## O vacancy near the interface of SiO2 on strain-relaxed Si0.25Ge0.75(001), at a depth of 1.6 Å in amorphous SiO2 from interface 2, 2-fold coordinated by Si
HSE06 results
remark: one site in one model
spin-only total magnetic moment of the supercell, charge state +2: 0.00 μB
R_min(Si-Si) across the vacancy (charge +2): 4.40 Å

## wurtzite GaN (P63mc), Cd on Ga's site next to Cd on Ga's site, charge +1, spin 3/2, about C1 symmetry, nucleus: Ga with 4 N at 1.94 to 1.95 Å, 3.85 Å from the atom with the most spin, mean of 2 alike
HSE06 results
⁶⁹Ga quadrupolar coupling constant CQ: 9.02 MHz
quadrupole asymmetry parameter: 0.50
local spin population from Voronoi analysis: -0.002 electrons
net s-electron spin within the atom's projector augmented-wave sphere: -0.005 electrons
net p-electron spin within the atom's projector augmented-wave sphere: -0.004 electrons
d-projected spin magnetization within the atom's PAW sphere: 0.009 electrons

## (100) LiF, reaction Li* + F* + CF3COOH(g) → Li vacancy + Li(CF3COO)(g) + HF(g) at a top Li atom (originally bonded to 5 F), lateral cell area of 1.18 nm²
ωB97M-V//r2SCAN+rVV10 results
remark: r2SCAN+rVV10 missed its lab check on which materials etch
ΔE_rxn per atom removed (overall reaction): 3.45 eV

## Ga-on-Si substitution near the SiO2/polar GaN interfaces, 5.7 Å into the amorphous SiO2 from interface 2, the N face, (000-1), of GaN against SiO2, at a site bonded to 4 O, Fermi level at the VBM of GaN, against α-Ga and Si
HSE06 results
remark: one site in one model; a hybrid's energy for a metal is a doubtful reference; not checked against measurements
defect formation energy E_f for q = 0: 5.78 eV
defect formation energy E_f for q = -1: 6.36 eV